DFT results

CdInAsS (space group R3m) / HSE06 with spin-orbit coupling / computed band gap 0.50 eV
PdNiAs (space group Imm2), spin polarization neglected / r²SCAN / formation energy -0.35 eV per atom